{"compound": "Al3 La2 Ti1", "space_group": "R-3m", "method": "DFT (r2SCAN)", "density [g/cm³]": 4.88, "energy above competing phases [meV/atom]": 25, "cohesive energy [eV/atom]": 4.32, "states at Fermi level [per eV per atom]": 0.13}
{"compound": "Li1 Mn1 P1", "space_group": "P4/nmm", "method": "r2SCAN+rVV10", "energy of formation [eV/atom]": -0.75}